{"formula": "Ca₂BiNbO₆", "sg": "Amm2, orthorhombic", "xc": "HSE06@PBE", "computed energy band gap [eV]": 4.33}
{"formula": "Pt₃Zn₃Sn₂", "sg": "Pmm2, orthorhombic", "case": "under uniaxial strain of +2% in the [100] direction, other dimensions fixed", "xc": "r2SCAN", "density of states N(E) averaged over approximately EF ± 0.2 eV [states/eV per atom]": 0.279, "energy relative to the unstrained structure [meV/atom]": 2.374, "applied uniaxial stress (σ > 0 for tension) [GPa]": 2.175}